First-principles data

Q: What does DD-r2SCANH with spin-orbit coupling give for CsK₂VSe₄ (Pnma)?
A: The calculated electronic band gap is 2.82 eV.

Q: What does DFT-r2SCAN give for bismuth sulfide (R3̄m)?
A: The calculated electronic band gap is 1.22 eV.
Experimentally, Bi2S3 (orthorhombic, Pnma) has a band gap of 1.3 eV.

Q: What does DFT-HSE06 give for Li₃Hf₉Ni₃Pd₅PtAl₃Sn₆ (Cm)?
A: The calculated electronic band gap is 0.75 eV.

Task: estimate the DFT-r2SCAN result for Pb8Zr7TcO23F (P1).
Answer: calculated electronic band gap 0.54 eV

Q: What does DFT-HSE06 give for HgW₄S₈ (R3̄m)?
A: The calculated electronic band gap is 0.12 eV.

Task: estimate the DFT-HSE06 result for BaSnSeS (P2₁/c).
Answer: calculated electronic band gap 2.07 eV

Task: estimate the DFT-r2SCAN result for BaMg₂₀B₃₂ (P6/mmm).
Answer: calculated electronic band gap 0.00 eV

Task: estimate the r2SCAN+U result for Cr₂MoO₆ (P4₂/mnm).
Answer: calculated electronic band gap 1.14 eV

Q: What does HSEsol give for Mg₁₁Cd₅In₂Se₁₈ (P1) (no spin)?
A: The calculated electronic band gap is 0.90 eV.

Task: estimate the DD-r2SCANH with spin-orbit coupling result for Li₃Ti₇Ir₇Cu₃Ga₃Sb₄ (R3).
Answer: calculated electronic band gap 1.09 eV

Q: What does DFT-HSE06 give for GaAl₂RhO₆ (R3)?
A: The calculated electronic band gap is 4.31 eV.

Task: estimate the DFT-HSE06 result for ordered ZrSe₀.₂₅S₁.₇₅ (P3m1).
Answer: calculated electronic band gap 1.73 eV

Task: estimate the DFT-HSE06 result for CaPb2O3 (Pnma).
Answer: calculated electronic band gap 2.67 eV

Task: estimate the DFT-HSE06 result for Na₂Sr₂HgPo₂Te (R3̄m).
Answer: calculated electronic band gap 1.54 eV

Task: estimate the DFT-HSE06 result for GdAg₇HgSn₃Te₄Se₈ (P1).
Answer: calculated electronic band gap 1.07 eV

Task: estimate the HSEsol result for Mg₁₁InSe₈S₄ (P1).
Answer: calculated electronic band gap 1.25 eV

Task: estimate the GW (G0W0 from r2SCAN) result for Y₂VO₄(AsO₄) (I4̄m2).
Answer: calculated electronic band gap 6.01 eV

Q: What does G0W0 with spin-orbit coupling give for LiBiSe2 (P-3m1)?
A: The calculated electronic band gap is 1.06 eV.

Task: estimate the HSEsol result for Zn₃BeTe₄ (P4̄3m).
Answer: calculated electronic band gap 2.71 eV

Task: estimate the DFT-r2SCAN result for LaCuAl₃ (P2₁/m).
Answer: calculated electronic band gap 0.00 eV

Task: estimate the DFT-HSE06 result for Th₅Sn₂As₄N₄ (R3̄m).
Answer: calculated electronic band gap 0.00 eV

Task: estimate the DFT-r2SCAN result for Hg₃In₂O₆ (C2/m) (no spin).
Answer: calculated electronic band gap 1.58 eV

Q: What does DFT-HSE06 give for K₄MgCl₆ (R3̄c)?
A: The calculated electronic band gap is 6.49 eV.

Q: What does r2SCAN+rVV10 give for Mg₆ZnAlSbTe₇ (Pm)?
A: The calculated electronic band gap is 2.38 eV.